With TM, we obtain for an In-on-Ag substitution (In_{Ag}) in AgNCO (space group R-3) (x_In = 8.33%) a theoretical widest DOS gap near the Fermi level E_F of 2.720 eV and a theoretical gap between the highest occupied and lowest unoccupied levels of 2.720 eV.

With PBEsol, we obtain for a Cu-on-Cd substitution (Cu_{Cd}) (site 1 of 3) in MgCd3Hg3S7 (space group P1) (substituted fraction x = 1/6) (remark: doubtful: the moment doesn't fit the electron count, so bands are partly filled on this k-mesh) a theoretical widest DOS gap near the Fermi level E_F of 0.306 eV and a theoretical gap between the highest occupied and lowest unoccupied levels of 0.000 eV.